DFT results

[rev-vdW-DF2] elementary step CHCHCCHCHO* + O* → CCHCCHCHO* + OH* on Ru(0001) (remark: this method missed its lab check): transition-state energy relative to the separately adsorbed reactants = 1.46 eV
[optB88-vdW//rev-vdW-DF2] the reaction cyclo[CCH2CH2CHCCHCH2CH]* + O* → cyclo[CCCH2CH2CCHCH2CH]* + OH* on Ir(111) (remark: the same calculation in rev-vdW-DF2 missed its lab check): transition-state energy relative to the separately adsorbed reactants = 1.38 eV
[r2SCAN+rVV10//rev-vdW-DF2] elementary step RhCl(PF3)2* + H* → Rh(PF3)2* + HCl* on Rh(211) (remark: the same calculation in rev-vdW-DF2 missed its lab check; a bond is so stretched that an adsorbate may be little more than its pieces; freeing the products takes more than this barrier; the barrier may be far too high, as the path may not begin at the reactant's lowest pose; probably too high; only an estimate, as no saddle converged; the slab's lower magnetic state isn't used; a reactant or product has no intact minimum): transition-state energy relative to the separately adsorbed reactants = 1.42 eV
[RPBE//rev-vdW-DF2] reaction MoH2Cp2* + O* → MoH2(Cp)* + cyclo[CH(O)CHCHCHCH]* on Mo(110) precovered with 11.4 O per nm², 1.75 nm² cell (remark: the layer rearranges into a lower form than its reference; the layer has a lower arrangement that the search missed; the barrier may be far too high, as the path may not begin at the reactant's lowest pose; the barrier may be too low, as DFT didn't follow the whole path; DFT didn't follow the whole path): transition-state energy relative to the separately adsorbed reactants = 1.46 eV